With DFT-r2SCAN, we obtain for trigonal YPdPtAl (space group P-3m1, no. 164) an average atomic basin volume of yttrium from Bader analysis of 14.6 Å3, an average atomic basin volume of palladium from Bader analysis of 24.1 Å3, an average atomic basin volume of platinum from Bader analysis of 27.1 Å3 and an average atomic basin volume of aluminum from Bader analysis of 8.8 Å3.